Calculated properties

## PtAg [P63/mmc]
LDA results
V/N: 15.2 A^3/atom